Computed values

We ran revPBE on NbScBa₂O₆ (space group P4/mmm) (remark: doubtful: it includes the strain energy of another functional's geometry) and found that its formation energy is -2.91 eV/atom. When MnCuSeTe (space group Fmm2) is calculated with MACE-MPA-0 (machine-learned potential) (remark: not the ground state; doubtful: it includes the strain energy of another functional's geometry), the formation energy is -0.24 eV/atom. We ran PBE on SnCdSSe (space group P4/mmm) and found that its density of states within about 0.2 eV of the Fermi level is 0.183 states/eV per atom, its mean Fermi velocity is 7.132 10⁵ m/s, its shear modulus (Hill average) is 26.62 GPa, its Young's modulus (Hill average) is 69.06 GPa, its elastic constant C11 is 85.77 GPa and its elastic constant C12 is 53.14 GPa. We ran PBEsol on SnAlZn₃Ag₃ (space group Pm) (on the lattice of Ag3Zn3InSn) and found that its mean distance to the nearest neighbour is 2.745 Å and its mean distance from the Al site to its 10 nearest neighbours is 2.987 Å.